Task: estimate the r²SCAN result for Y substituting for Zr in Ba3Zr2TaO9 in P-3m1 (1 in 4).
Answer: substitution energy -0.81 eV

Q: What does HSE give for S_As (8-fold site) in KCd₄As₃ in R3̄m, No. 166 (substituted fraction x = 1/12) (remark: doubtful: it includes the strain energy of another functional's geometry)?
A: The substitution energy is -0.05 eV.

Task: estimate the HSE result for Br substituting for Te in HgZn3Se3Te in P3m1 (1 in 4) (remark: doubtful: it includes the strain energy of another functional's geometry).
Answer: substitution energy 0.06 eV

Task: estimate the GGA-PBEsol result for W substituting for Hf in HfZrN2 in Pmmn (1 in 8).
Answer: substitution energy 3.21 eV

Q: What does DFT-LDA give for Sn_Te in HgTe (mercuric telluride) in F4̄3m, No. 216 (substituted fraction x = 1/16) (remark: doubtful: it includes the strain energy of another functional's geometry)?
A: The substitution energy is 1.10 eV.

Q: What does HSE give for Sr_K (site 2 of 2) in K₂NaNbO₄ in I4̄, No. 82 (substituted fraction x = 1/10) (remark: doubtful: it includes the strain energy of another functional's geometry)?
A: The substitution energy is 0.35 eV.

Q: What does rev-vdW-DF2 give for Pb substituting for Mo in W4Mo in I4/m (1 in 5) (remark: doubtful: it includes the strain energy of another functional's geometry)?
A: The substitution energy is 3.87 eV.

Task: estimate the GGA-PBEsol result for Se_Te in Ga₄SnSb₂Te in I4̄2m, No. 121 (substituted fraction x = 1/4).
Answer: substitution energy -0.27 eV

Task: estimate the PET-OMat-S (machine-learned potential) result for As substituting for Sn in CaMgSn in P4/nmm (1 in 8).
Answer: substitution energy -0.46 eV

Task: estimate the r²SCAN result for I_Te in Zr₃Te₂ in I4/mmm, No. 139 (substituted fraction x = 1/10) (remark: doubtful: it includes the strain energy of another functional's geometry).
Answer: substitution energy 0.54 eV

Q: What does r2SCAN+D4 give for Si_Sb (site 3 of 7) in In₂Ga₂Al₃Sb₇ in P1, No. 1 (substituted fraction x = 1/14)?
A: The substitution energy is 1.11 eV.

Q: What does GGA-PBEsol give for Ni_Pt in La₃Pt₂Zn₄ in C2/m, No. 12 (substituted fraction x = 1/6)?
A: The substitution energy is 1.60 eV.

Q: What does MS-B86bl give for As substituting for Mn in MnN in I4/mmm (1 in 16) (remark: doubtful: it includes the strain energy of another functional's geometry)?
A: The substitution energy is 3.57 eV.

Task: estimate the GGA-PBEsol result for Pb substituting for In (site 1 of 4) in In4Ga4P7As in Cm (1 in 12) (remark: doubtful).
Answer: substitution energy 1.54 eV

Q: What does r²SCAN give for Cd_Co in Co (cobalt) in Fm3̄m, No. 225 (substituted fraction x = 1/27)?
A: The substitution energy is 1.57 eV.

Task: estimate the r2SCAN+rVV10 result for Si_V in Sr₃MgV₂O₉ in P3̄m1, No. 164 (substituted fraction x = 1/6) (remark: doubtful: it includes the strain energy of another functional's geometry).
Answer: substitution energy 1.42 eV

Q: What does OFR2 give for Sb_Bi (site 2 of 2) in BaBiO₃ (barium bismuthate) in P1̄, No. 2 (substituted fraction x = 1/6) (remark: doubtful: it includes the strain energy of another functional's geometry)?
A: The substitution energy is -2.08 eV.

Q: What does MS1 give for Mo_Nb in KNaLaNbO₅ in P4/nmm, No. 129 (substituted fraction x = 1/4) (remark: doubtful: it includes the strain energy of another functional's geometry)?
A: The substitution energy is 3.18 eV.

Task: estimate the PET-OMat-S (machine-learned potential) result for Zn_In (5-fold site) in BaIrPdIn₂ in Cmme, No. 67 (substituted fraction x = 1/12).
Answer: substitution energy 0.08 eV

Q: What does GGA-PBEsol give for Al_Hg in HgZn₄SeTe₄ in R3m, No. 160 (substituted fraction x = 1/4)?
A: The substitution energy is -0.03 eV.

Task: estimate the GGA-PBEsol result for Hf_Ti in Ti₂PdAl₈ in P4/mmm, No. 123 (substituted fraction x = 1/8).
Answer: substitution energy -0.03 eV

Task: estimate the PET-OMat-S (machine-learned potential) result for Re_Mo (6-fold site) in Mo₃C₂Si in P6₃/mmc, No. 194 (substituted fraction x = 1/24).
Answer: substitution energy 1.42 eV

Task: estimate the PET-OMat-S (machine-learned potential) result for Pb_Ge in Mn₃GeC in R3̄m, No. 166 (substituted fraction x = 1/7).
Answer: substitution energy 1.19 eV

Task: estimate the r²SCAN result for La_Ba in BaSrBiSbO₆ in R3, No. 146 (substituted fraction x = 1/4).
Answer: substitution energy -0.03 eV